Calculated properties

1. V$_{2}$OTeI$_{2}$ in P4mm, under an applied pressure of 2 GPa: MS2 DOS near E$_{F}$ (about ±0.2 eV) 0.728 states/eV per atom